{"formula": "non-crystalline In-Ga oxide of metal composition In:Ga = 1:2", "case": "O atom (bonded to 3 Ga at 1.83 to 2.13 Å), defect-free, quenched sample 7", "xc": "LAK on r²SCAN geometries", "remark": "such values missed their lab check; a learned potential made the glass", "quadrupole coupling C_Q of ¹⁷O [MHz]": 5.26}
{"formula": "non-crystalline In-Ga oxide of metal composition In:Ga = 2:1", "case": "O atom (bonded to 2 In and 1 Ga; 3.71 Å from the defect) at interstitial H (charge +1; as a hydroxyl; nearest metals In at 2.6 Å, Ga at 2.6 Å, In at 2.7 Å, In at 2.8 Å and In at 3.5 Å)", "xc": "DFT (r2SCAN)", "remark": "such values missed their lab check; a learned potential made the glass", "quadrupole coupling C_Q of ¹⁷O [MHz]": 5.79, "field-gradient asymmetry η": 0.47}
{"formula": "non-crystalline In-Ga oxide of metal composition In:Ga = 1:1", "case": "O atom (bonded to 3 In and 1 Ga; 3.14 Å from the defect) at an O vacancy with one H 2.5 Å away (charge -1; as H on metal; the missing O was bonded to 3 In; the metals nearest to the vacant site are In at 1.6 Å, In at 1.9 Å, In at 2.2 Å, Ga at 3.2 Å and In at 3.5 Å)", "xc": "LAK on r²SCAN geometries", "remark": "such values missed their lab check; a learned potential made the glass; metals trap two of the electrons, and in HSE06 such forms are almost never as stable as charge +1", "quadrupole coupling C_Q of ¹⁷O [MHz]": 3.07}
{"formula": "non-crystalline Ga-Zn oxide of metal composition Ga:Zn = 2:1", "case": "O atom (bonded to 3 Ga at 1.86 to 2.04 Å), defect-free, quenched sample 7", "xc": "LAK on r²SCAN geometries", "remark": "such values missed their lab check; a learned potential made the glass", "quadrupole coupling C_Q of ¹⁷O [MHz]": 5.47}